DFT results

compound & space group & theory & result \\
\hline
tetragonal CaFe4Ga8 & I4/mmm, No. 139 & r2SCAN & zz component of the Ca electric-field-gradient tensor in its principal axis system 2.35 ×10²¹ V/m²; η of the EFG at Ca 0.00; Ca quadrupolar coupling constant CQ (absolute value) 2.32 MHz; max. NQR freq. (Ca) 0.497 MHz; zz component of the Fe electric-field-gradient tensor in its principal axis system -3.36 ×10²¹ V/m²; η of the EFG at Fe 0.30 \\
monoclinic MgCo2V2O8 & Pm, No. 6 & HSE06 & calculated band gap Eg 3.61 eV \\
orthorhombic Ca6MgZn5 & Cmmm, No. 65 & r2SCAN & density of states at the Fermi energy 0.62 per eV per atom \\
tetragonal RbRhF4 & I4/mcm, No. 140 & r2SCAN & electron effective mass for density of states calculations 6.4 m_e; electron effective density of states (Nc) at room temperature 4e+20 per cm³; energy of the next conduction band above the lowest one 0.81 eV; mh* 4.6 m_e; hole DOS mass mdh 19 m_e; valence-band effective DOS at room temperature 2e+21 per cm³ \\
orthorhombic Sr2GaGe & Amm2, No. 38 & r2SCAN & L* 72; redness (a*) 4; b* -2; chroma in the CIE L*a*b* colour space 4 \\
cubic ScRhIr6 & Fm-3m, No. 225 & r2SCAN & unscreened Drude plasma frequency ħω_p 7.02 eV; −ε1/ε2 at 633 nm 0.66; solar absorptance of an opaque sample 23 %; visible light transmission (VLT) through a 10 nm film 13 %; mean imaginary part of the interband dielectric function from 800 to 2500 nm 81 \\
Sr2Rh3IrSb4 & P-4m2 & r2SCAN & density ρ 8.75 g/cc \\
triclinic C18H17BrOTi & P-1, No. 2 & r2SCAN+rVV10 shifted to the HSE06 gap & long-wavelength refractive index 1.87; high-frequency dielectric constant 3.51; optical constant n at 589 nm 1.94; long-wavelength Δn 0.203; birefringence (λ = 589 nm) 0.229; constringence 19 \\
orthorhombic Pd6GaAl5 & Immm, No. 71 & r2SCAN & mean net atomic charge of Pd from Bader analysis -1.60 e; mean net atomic charge of Ga from Bader analysis 0.49 e; mean net atomic charge of Al from Bader analysis 1.82 e \\
triclinic Ti5Nb2Mo4 & P-1, No. 2 & r2SCAN & free-carrier plasma frequency 3.83 eV; root-mean-square Fermi velocity 2.79 ×10⁵ m/s; ρλ 10.5 ×10⁻¹⁶ Ω m²; minimum plasma energy ħω_p 3.58 eV; maximum Drude plasma frequency 4.13 eV; resistivity × MFP along the best axis 8.98 ×10⁻¹⁶ Ω m² \\
antiperovskite Lu3InN & Pm-3m, No. 221 & r2SCAN & free-carrier plasma frequency 3.37 eV; root-mean-square Fermi velocity 4.87 ×10⁵ m/s; ρλ 21.2 ×10⁻¹⁶ Ω m² \\
triclinic V2MoSiO6 & P1, No. 1 & r2SCAN+U & stiffness matrix element C45 -0.4 GPa; stiffness matrix element C46 -31.8 GPa; stiffness matrix element C56 15.8 GPa \\
SrMg3SiN4 & I41/a & r2SCAN & mean net atomic charge of Sr from Bader analysis 1.48 e; mean net atomic charge of Mg from Bader analysis 1.68 e; mean net atomic charge of Si from Bader analysis 3.11 e; mean net atomic charge of N from Bader analysis -2.41 e \\
Cs2LiCdBr5 & Cmc21 & r2SCAN+rVV10 & electron effective mass for density of states calculations 0.47 m_e; electron effective density of states (Nc) at room temperature 8.1e+18 per cm³; energy of the next conduction band above the lowest one 0.39 eV; mh* 4.3 m_e; hole DOS mass mdh 6.5 m_e; valence-band effective DOS at room temperature 4.1e+20 per cm³ \\
cubic CuInGa & F-43m, No. 216 & r2SCAN & V/N 18.4 Å3/atom \\
monoclinic SrNbF6 & C2, No. 5 & r2SCAN & mean net atomic charge of Sr from Bader analysis 1.77 e; mean net atomic charge of Nb from Bader analysis 2.74 e; mean net atomic charge of F from Bader analysis -0.75 e \\